First-principles data

Crystal, Space group, System, Method, Remark, Result
cubic ordered Rb0.5Na0.5CuH2, F-43m, -, DFT (PBEsol), -, formation energy -0.06 eV atom⁻¹
tetragonal PbSnTe2, P4/mmm, -, HSEsol, -, computed minimum direct band gap 0.304 eV
hexagonal Sr3Sb2P, P-62m, -, DFT (LDA), -, computed bandgap energy 0.00 eV
orthorhombic Ag5PO4F2, Amm2, -, SevenNet-l3i5+D3(BJ) (machine-learned potential), -, cell volume per atom 14.0 Å^3/atom
triclinic Zn3SnHg2S6, P1, -, hybrid DFT (HSE06), -, formation energy -0.55 eV atom⁻¹
hexagonal ZrIrAl, P-62m, -, PET-MAD-S 1.6 (machine-learned potential), -, min. optical phonon freq. at Γ (imag. as negative) 117.0 1/cm
D019 Fe3Ga, P63/mmc, -1% biaxial strain in the (0001) plane, DFT (r2SCAN), "doubtful: the average over energy may be far from the value at the Fermi level itself, and can even change the other way", mean density of states in a window of roughly ±0.2 eV centred on E_F 0.472 states/eV per atom
monoclinic Mo3Se3S2Te, Cm, -, rev-vdW-DF2, -, cell volume per atom 20.3 Å^3/atom
CoAu2Ni2, I4mm, -, PET-OMat-S (machine-learned potential), without LO-TO splitting, highest phonon wavenumber at q = 0 (without LO–TO splitting) 245 1/cm
GaAs5Se6Te3, P3m1, -, evGW0@r2SCAN, -, computed minimum direct band gap 0.728 eV
monoclinic HfSn3S4Se2Te2, Cm, -, r2SCAN+D3(BJ), -, cell volume per atom 26.4 Å^3/atom
Ta2Se5, Cmmm, -, DFT (r2SCAN), -, formation energy -0.48 eV atom⁻¹